Calculated properties

Q: What does DFT (r2SCAN) give for CrMo3C3 (Amm2, No. 38)?
A: The maximum local moment m_max is 2.25 μB, the μ_0M_s is 0.00 T, the Fermi-level spin polarization magnitude is 0.00 % and the magnetic energy difference ΔE = E_other − E_FM (lowest-energy other order) is -196 meV per magnetic atom.

Q: What does r²SCAN+rVV10 give for WMnSiS6 (Pc, No. 7)?
A: The maximum local moment m_max is 2.79 μB, the μ_0M_s is 0.00 T and the magnetic energy difference ΔE = E_other − E_FM (lowest-energy other order) is -39 meV per magnetic atom.

Q: What does r²SCAN+U give for MnSrAsF (P4/nmm, No. 129)?
A: The maximum local moment m_max is 4.23 μB, the μ_0M_s is 0.00 T and the magnetic energy difference ΔE = E_other − E_FM (lowest-energy other order) is -323.6 meV per magnetic atom.

Q: What does r²SCAN+U give for VFeO3 (C2, No. 5) (remark: the magnetic order is undecided)?
A: The maximum local moment m_max is 3.87 μB and the μ_0M_s is 0.00 T.
Measurements on VFeO3 (phase not stated) find a saturation moment per atom of 0.03 μB (4.2 K, at 11 kG, weak net moment, vibrating coil magnetometer).

Task: estimate the DFT (r2SCAN) result for L12 Ni3Fe (Pm-3m, No. 221).
Answer: maximum local moment m_max 3.19 μB, μ_0M_s 1.43 T, Fermi-level spin polarization magnitude 58 % and magnetic energy difference ΔE = E_other − E_FM (lowest-energy other order) 101 meV per magnetic atom
In the lab, it shows an ordered moment of 2.99 μB (Cu3Au type, for Fe, ordered state) and a saturation magnetisation of 1.21 T (aged for maximum atomic ordering, approximate value).

Q: What does r²SCAN+U give for Fe6BaO10 (F23, No. 196)?
A: The maximum local moment m_max is 3.70 μB, the μ_0M_s is 0.00 T and the magnetic energy difference ΔE = E_other − E_FM (lowest-energy other order) is -263 meV per magnetic atom.

Task: estimate the DFT (r2SCAN) result for Fe3Ni (Fm-3m).
Answer: maximum local moment m_max 3.05 μB, μ_0M_s 2.36 T, Fermi-level spin polarization magnitude 60 % and magnetic energy difference ΔE = E_other − E_FM (lowest-energy other order) 200 meV per magnetic atom

Task: estimate the DFT (r2SCAN) result for CuFeC (P3m1, No. 156).
Answer: maximum local moment m_max 1.81 μB, μ_0M_s 0.00 T, Fermi-level spin polarization magnitude 0.00 % and magnetic energy difference ΔE = E_other − E_FM (lowest-energy other order) -5 meV per magnetic atom